Simulation summary

* pristine monoclinic HfO2(001), surface O atom (bonded to 2 Hf, and to B of the adsorbate; 0.1 Å below the adsorbate-free surface's top heavy atom; one of 2 alike) beside reacted BCl3 (split into BCl2 (on Hf and O) and Cl (on Hf)), coverage 0.95 per nm²: r2SCAN+rVV10 (remark: the surface is metastable, as it has a lower form; other products may be lower) O-Hf bond length (min) 2.17 Å, longest O–Hf bond length 2.22 Å, O–B bond length to the adsorbate 1.40 Å